Calculated properties

The reaction Si2H6(g) → SiH3* + SiH3* (dissociative adsorption) at the two atoms of one dimer (bare Si and bare Si) on chlorine-passivated (2×1) reconstruction of the silicon (001) surface, outside the reaction site (2.36 nm² cell) was studied in transition-state theory on HSE06-D3(BJ)//r2SCAN+rVV10 (remark: r2SCAN+rVV10 missed its lab check on barriers), where its log₁₀ of the first-order rate constant for reaction from the adsorbed state, in s⁻¹, at 800 °C equals 10.1 and its log₁₀ of the first-order rate constant for reaction from the adsorbed state, in s⁻¹, at 1000 °C equals 10.4.
Within transition-state theory on r2SCAN+rVV10, the reaction N-H* + HfCl4 → N-HfCl3* + HCl (first ligand exchange) on β-Si3N4(10-10) with 4.5 NH2 and 4.5 NH per nm² (1.32 nm² cell) (remark: this method missed its lab check on barriers; the products lie above the transition state) is found to have a log₁₀ of the first-order rate constant for reaction from the adsorbed state, in s⁻¹, at 100 °C of 5.4, a log₁₀ of the first-order rate constant for reaction from the adsorbed state, in s⁻¹, at 200 °C of 6.9, a log₁₀ of the first-order rate constant for reaction from the adsorbed state, in s⁻¹, at 300 °C of 7.9 and a log₁₀ of the first-order rate constant for reaction from the adsorbed state, in s⁻¹, at 400 °C of 8.5.
The reaction In (adatom) + Al (top layer) → In (top layer) + Al (adatom) (an adatom's exchange into the top layer) on bare AlN(11-20) surface (1.07 nm² cell) was studied in transition-state theory on r2SCAN+rVV10 (remark: not checked against measurements), where its lg(k/s⁻¹), intermediate → TS, at 1100 °C equals 0.7, its lg(k/s⁻¹), intermediate → TS, at 1350 °C equals 2.6 and its lg(k/s⁻¹), intermediate → TS, at 1600 °C equals 4.0.
The etch step (*O)2SiF2 + HF(g) + HF(g) → (*O)SiF3 + *OH + HF(g) (HF breaking the Si-O back bond, with a second HF as the proton's relay) on F-terminated α-quartz SiO2(0001) (9.7 F/nm²) (1.44 nm² cell) was studied in transition-state theory on HSE06-D3(BJ)//r2SCAN+rVV10 (remark: r2SCAN+rVV10 missed its lab check on barriers), where its base-10 logarithm of the first-order rate constant in s⁻¹ for reaction of the adsorbed reactant at 25 °C equals -6.3, its base-10 logarithm of the first-order rate constant in s⁻¹ for reaction of the adsorbed reactant at 250 °C equals 0.6 and its base-10 logarithm of the first-order rate constant in s⁻¹ for reaction of the adsorbed reactant at 600 °C equals 4.2.
Within transition-state theory on rev-vdW-DF2//r2SCAN+rVV10, the reaction TiCl4 → TiCl3* + Cl* (dissociative adsorption) on Ru(0001), with a quarter layer of O in hcp hollows (2×2) (1.01 nm² cell) (remark: r2SCAN+rVV10 missed its lab check on barriers; the saddle may be that of another motion) is found to have a log₁₀ of the first-order rate constant for reaction from the adsorbed state, in s⁻¹, at 100 °C of 8.6, a log₁₀ of the first-order rate constant for reaction from the adsorbed state, in s⁻¹, at 200 °C of 9.4, a log₁₀ of the first-order rate constant for reaction from the adsorbed state, in s⁻¹, at 300 °C of 10.0 and a log₁₀ of the first-order rate constant for reaction from the adsorbed state, in s⁻¹, at 400 °C of 10.3.
Within transition-state theory on rev-vdW-DF2//r2SCAN+rVV10, the reaction Si2H6(g) → Si2H5* + H* (dissociative adsorption) at the two atoms of one dimer (bare Si and bare Si) on clean Si0.5Ge0.5(001)-2×1 (2.46 nm² cell) (remark: r2SCAN+rVV10 missed its lab check on barriers; one random arrangement of the alloy) is found to have a log₁₀ of the first-order rate constant for reaction from the adsorbed state, in s⁻¹, at 800 °C of 10.4 and a log₁₀ of the first-order rate constant for reaction from the adsorbed state, in s⁻¹, at 1000 °C of 10.6.
Within transition-state theory on ωB97M-V//r2SCAN+rVV10, the reaction C3H8(g) → CH(CH3)2* + H* (dissociative adsorption; CH(CH3)2 goes to the Si atom and H to the C atom) at two bonded surface atoms (bare Si and bare C) on 4H-SiC(11-20), otherwise H-terminated (1.07 nm² cell) (remark: r2SCAN+rVV10 missed its lab check on barriers; a lower path may exist) is found to have a log₁₀ of the first-order rate constant for reaction from the adsorbed state, in s⁻¹, at 1100 °C of 8.0, a log₁₀ of the first-order rate constant for reaction from the adsorbed state, in s⁻¹, at 1350 °C of 8.8 and a log₁₀ of the first-order rate constant for reaction from the adsorbed state, in s⁻¹, at 1600 °C of 9.4.
Within transition-state theory on rev-vdW-DF2//r2SCAN+rVV10, the reaction O-H* + O-Hf(NEtMe)3* → (O)2Hf(NEtMe)2* + HNEtMe (later ligand exchange; following O-H* + Hf(NEtMe)4 → O-Hf(NEtMe)3* + HNEtMe; the grafted Hf is bonded to two O of the surface) on hydroxylated monoclinic ZrO2(-111), with 4.5 bridging OH per nm² (1.33 nm² cell) (remark: r2SCAN+rVV10 missed its lab check on barriers; the products lie above the transition state) is found to have a common logarithm of the reaction rate constant over the barrier (s⁻¹) at T = 100 °C of 1.0, a common logarithm of the reaction rate constant over the barrier (s⁻¹) at T = 200 °C of 3.6, a common logarithm of the reaction rate constant over the barrier (s⁻¹) at T = 300 °C of 5.3 and a common logarithm of the reaction rate constant over the barrier (s⁻¹) at T = 400 °C of 6.5.
The reaction SiH2Cl* → SiH2* + Cl* (further dissociation; following SiH2Cl2 → SiH2Cl* + Cl*; the grafted Si is bonded to three Mo of the surface) on bare Mo(110) (1.12 nm² cell) was studied in transition-state theory on rev-vdW-DF2//r2SCAN+rVV10 (remark: not checked against measurements), where its common logarithm of the reaction rate constant over the barrier (s⁻¹) at T = 100 °C equals 10.4, its common logarithm of the reaction rate constant over the barrier (s⁻¹) at T = 200 °C equals 10.8, its common logarithm of the reaction rate constant over the barrier (s⁻¹) at T = 300 °C equals 11.2 and its common logarithm of the reaction rate constant over the barrier (s⁻¹) at T = 400 °C equals 11.4.
Within transition-state theory on r2SCAN+rVV10, the etch step *ReF2 + *F → ReF3(g) (the Re is an adatom, and takes F from the terrace) on Re(0001) with 3.8 F per nm² on its terrace (1.05 nm² cell) (remark: not checked against measurements; the products lie above the transition state) is found to have a log10(k [s⁻¹]) of the activated step at 25 °C of 0.9, a log10(k [s⁻¹]) of the activated step at 250 °C of 6.0 and a log10(k [s⁻¹]) of the activated step at 600 °C of 8.8.
The reaction H* + H* → H2(g) (recombinative desorption) at neighbouring atoms of two dimers in one row (Si-H and Si-H) on H-covered Si(001)-2×1, with one Ga atom just under the site (2.36 nm² cell) was studied in transition-state theory on RPBE//r2SCAN+rVV10 (remark: r2SCAN+rVV10 missed its lab check on barriers), where its common logarithm of the reaction rate constant over the barrier (s⁻¹) at T = 400 °C equals -0.4, its common logarithm of the reaction rate constant over the barrier (s⁻¹) at T = 600 °C equals 2.7, its common logarithm of the reaction rate constant over the barrier (s⁻¹) at T = 800 °C equals 4.7 and its common logarithm of the reaction rate constant over the barrier (s⁻¹) at T = 1000 °C equals 6.1.
The reaction AlCl3(g) → AlCl2* + Cl* (dissociative adsorption; AlCl2 goes to the N atom and Cl to the Ga atom) at two top atoms that surface each other across a trough (bare Ga and bare N) on bare GaN(10-10) surface (1.32 nm² cell) was studied in transition-state theory on HSE06-D3(BJ)//r2SCAN+rVV10 (remark: r2SCAN+rVV10 missed its lab check on barriers), where its log₁₀ of the first-order rate constant for reaction from the adsorbed state, in s⁻¹, at 700 °C equals 11.0, its log₁₀ of the first-order rate constant for reaction from the adsorbed state, in s⁻¹, at 900 °C equals 11.2 and its log₁₀ of the first-order rate constant for reaction from the adsorbed state, in s⁻¹, at 1100 °C equals 11.4.
Within transition-state theory on rev-vdW-DF2//r2SCAN+rVV10, the ligand transfer F* + Zn(C2H5)2 → C2H5* + ZnF(C2H5), which hands C2H5 to a top Hf atom (originally bonded to 5 F and 1 O) on amorphous HfO2 with 6.7 F per nm² (1.19 nm² cell) (remark: r2SCAN+rVV10 missed its lab check on barriers; a higher saddle may lie on the way; one patch of a glass that a learned potential made; the barrier may be largely the molecule's release from another site; the products lie above the transition state; the surface is metastable, as it has a lower form) is found to have a log10 of the first-order rate constant in s⁻¹ for reaction of the adsorbed reactant at 150 °C of -2.0, a log10 of the first-order rate constant in s⁻¹ for reaction of the adsorbed reactant at 250 °C of 0.7 and a log10 of the first-order rate constant in s⁻¹ for reaction of the adsorbed reactant at 350 °C of 2.5.
The ligand transfer F* + Hacac → acac* + HF, which hands acac to a top In atom (originally bonded to 6 F) on InF3 (01-12) (1.17 nm² cell) was studied in transition-state theory on HSE06-D3(BJ)//r2SCAN+rVV10 (remark: r2SCAN+rVV10 missed its lab check on barriers; the barrier may be largely the molecule's release from another site; the products lie above the transition state), where its log10 of the first-order rate constant in s⁻¹ for reaction of the adsorbed reactant at 150 °C equals 6.0, its log10 of the first-order rate constant in s⁻¹ for reaction of the adsorbed reactant at 250 °C equals 7.4 and its log10 of the first-order rate constant in s⁻¹ for reaction of the adsorbed reactant at 350 °C equals 8.4.
The etch step *IrCl2 + *Cl → IrCl3(g) (the Ir is an adatom, and takes Cl from the terrace) on Ir(111) + 3.9 Cl nm⁻² (terrace) (1.02 nm² cell) was studied in transition-state theory on r2SCAN+rVV10 (remark: not checked against measurements; the products lie above the transition state), where its log10(k [s⁻¹]) of the activated step at 25 °C equals 2.0, its log10(k [s⁻¹]) of the activated step at 250 °C equals 6.3 and its log10(k [s⁻¹]) of the activated step at 600 °C equals 8.6.
Within transition-state theory on r2SCAN+rVV10, the ligand transfer F* + Hacac → acac* + HF, which hands acac to a top Y atom (originally bonded to 8 F) on YF3 (010) (1.66 nm² cell) (remark: this method missed its lab check on barriers; the products lie above the transition state) is found to have a log10 of the first-order rate constant in s⁻¹ for reaction of the adsorbed reactant at 150 °C of 5.8, a log10 of the first-order rate constant in s⁻¹ for reaction of the adsorbed reactant at 250 °C of 7.0 and a log10 of the first-order rate constant in s⁻¹ for reaction of the adsorbed reactant at 350 °C of 7.8.